crystal, space group, system, theory, remark, result
Mo6Ta, R-3m, ε_biax = +1% in the (0001) plane, EAM (force field), without LO-TO splitting, ω_max(Γ) 248 cm^-1
RbK3Na4S4, I4mm, +3.6% shear strain between [100] and [001], r²SCAN, -, average nearest-neighbor distance ⟨dNN⟩ 2.930 angstrom; minimum first-shell distance around S 2.770 angstrom; maximum distance from S to its first-shell neighbors 3.470 angstrom
K2NaNbO8, I-42m, -, GGA-PBEsol, -, E_form -1.4 eV per atom
CrV4, R-3m, shear strain of +1.5% between the [11-20] and [0001] directions, r²SCAN, without LO-TO splitting, ω_max(Γ) 279 cm^-1
Na2PbGeTe4, I-42m, -, r2SCAN+rVV10, -, conduction-band effective mass 0.25 m_0
NaBiOTe, P4/nmm, -, MVS, -, conduction-band effective mass 0.22 m_0
Cu2IrPt, Fm-3m, using the PtAgCu2 cell parameters, r²SCAN, -, net magnetic moment μ 0.3 Bohr magnetons per atom
GaInSeTe, P3m1, ε_biax = -1.5% in the (0001) plane, optB88-vdW, -, strain energy 3.184 meV atom⁻¹; mean biaxial stress (tension positive) -1.149 GPa